Compound, Symmetry, Method, N(EF) including spin-orbit coupling [per eV per atom]
Zr5HgIn4, P4/mmm, r2SCAN, 0.60